DFT results

formula	space group	system	functional	remark	formation energy [eV/atom]
LaNiC2	Amm2	-	DFT (LDA)	doubtful: it includes the strain energy of another functional's geometry	-0.3
FeRuCo3Ni3	Pmm2, No. 25	(2,2) superlattice	DFT (PBE)	-	0.0
CoNiSi2Ge2	R-3m, No. 166	(2,2) superlattice	DFT (PBEsol)	-	-0.4
ordered Si0.5Ge0.5C3	P-4m2, No. 115	(1,1) superlattice	DFT (PBEsol)	-	0.6